Computed values

tetragonal O8 Si2 Ta1 Y1 (#82) was studied in PET-OMAD-S (machine-learned potential), where its Hill shear modulus equals 101.6 GPa, its E_Hill equals 265.1 GPa, its elastic stiffness coefficient c11 equals 416.6 GPa, its elastic stiffness coefficient c12 equals 184.4 GPa, its elastic stiffness coefficient c13 equals 142.7 GPa and its elastic stiffness coefficient c33 equals 307.0 GPa.
InAlBSb3 (Cm) was studied in PET-OMAD-S (machine-learned potential), where its Hill shear modulus equals 27.43 GPa, its E_Hill equals 71.08 GPa, its Poisson's ratio (Voigt–Reuss–Hill average) equals 0.295, its Vickers hardness HV from an empirical formula equals 4.142 GPa, its longitudinal wave velocity of the polycrystalline aggregate equals 4.166 km s⁻¹ and its vt (polycrystal) equals 2.244 km s⁻¹.
Within DFT-r2SCAN, Si3CO8 (P1) is found to have a Hill shear modulus of 26.84 GPa, an E_Hill of 70.60 GPa, an ω_max(Γ) of the simulation cell of 1229 cm-1, an enthalpy of mixing ΔH_mix from the P1 end members SiO₂ and CO₂ of 45.02 meV/atom, a Poisson's ratio (Voigt–Reuss–Hill average) of 0.315 and a longitudinal wave velocity of the polycrystalline aggregate of 6.694 km s⁻¹.
Within DFT-PBEsol, hexagonal Ag1 Au1 Cs6 O2 (#187) is found to have a Hill shear modulus of 3.36 GPa, an E_Hill of 8.99 GPa, an ω_max(Γ) of the simulation cell of 317.1 cm-1, an enthalpy of mixing ΔH_mix from the P63/mmc end members Cs₃AuO and Cs₃AgO of 1.223 meV/atom and a Poisson's ratio (Voigt–Reuss–Hill average) of 0.338.
cubic Ca1 F6 Te1 (#225) was studied in SevenNet-0 (machine-learned potential), where its Hill shear modulus equals 19.78 GPa, its E_Hill equals 53.25 GPa, its elastic stiffness coefficient c11 equals 137.1 GPa, its elastic stiffness coefficient c12 equals 18.04 GPa, its elastic stiffness coefficient c44 equals 7.36 GPa and its Poisson's ratio (Voigt–Reuss–Hill average) equals 0.346.
CoBi2O6 (P-31m) was studied in DFT-HSE06, where its Hill shear modulus equals 45.62 GPa, its E_Hill equals 121.5 GPa, its elastic stiffness coefficient c11 equals 240.4 GPa, its elastic stiffness coefficient c12 equals 145.5 GPa, its elastic stiffness coefficient c13 equals 68.97 GPa and its elastic stiffness coefficient c33 equals 130.8 GPa.
Within DFT-PBEsol, tetragonal Bi1 O4 P1 (#88) is found to have a Hill shear modulus of 33.26 GPa, an E_Hill of 92.91 GPa, an elastic stiffness coefficient c11 of 221.6 GPa, an elastic stiffness coefficient c12 of 149.3 GPa and an elastic stiffness coefficient c13 of 106.1 GPa.
Ag6TeS6 (R-3m) was studied in SevenNet-0 (machine-learned potential), where its Hill shear modulus equals 6.75 GPa, its E_Hill equals 19.37 GPa, its Poisson's ratio (Voigt–Reuss–Hill average) equals 0.435, its longitudinal wave velocity of the polycrystalline aggregate equals 3.233 km s⁻¹, its vt (polycrystal) equals 1.095 km s⁻¹ and its Debye temperature derived from elastic moduli equals 132.4 K.
Within SevenNet-0 (machine-learned potential), Cd5HgSe4Te2 (P3m1) is found to have a Hill shear modulus of 9.74 GPa, an E_Hill of 26.99 GPa, an elastic stiffness coefficient c11 of 50.51 GPa, an elastic stiffness coefficient c12 of 34.04 GPa, an elastic stiffness coefficient c13 of 30.40 GPa and an elastic stiffness coefficient c33 of 61.55 GPa.
Within PET-OMat-S (machine-learned potential), monoclinic Na2 S3 Se1 Sn1 Zn1 (#8) is found to have a Hill shear modulus of 8.88 GPa, an E_Hill of 24.54 GPa, an ω_max(Γ) of the simulation cell of 319.1 cm-1, an enthalpy of mixing ΔH_mix from the I-42m end members Na₂ZnSnS₄ and Na₂ZnSnSe₄ of 2.272 meV/atom, a Poisson's ratio (Voigt–Reuss–Hill average) of 0.382 and a longitudinal wave velocity of the polycrystalline aggregate of 3.827 km s⁻¹.
tetragonal Cu1 Ir2 Pt1 (#123) was studied in DFT-HSE06, where its Hill shear modulus equals 116.7 GPa, its E_Hill equals 306.7 GPa, its elastic stiffness coefficient c11 equals 441.9 GPa, its elastic stiffness coefficient c12 equals 189.4 GPa, its elastic stiffness coefficient c13 equals 230.2 GPa and its elastic stiffness coefficient c33 equals 308.8 GPa.
rhombohedral Ba1 Mg2 O8 Sb2 (#148) was studied in PET-OMat-S+D3(BJ) (machine-learned potential), where its Hill shear modulus equals 37.60 GPa, its E_Hill equals 91.33 GPa, its elastic stiffness coefficient c11 equals 150.5 GPa, its elastic stiffness coefficient c12 equals 57.22 GPa, its elastic stiffness coefficient c13 equals 29.05 GPa and its elastic stiffness coefficient c33 equals 45.54 GPa.